{"formula": "Y2PCl3", "sg": "#123", "xc": "DFT-PBE", "volume [Å³/atom]": 27.3}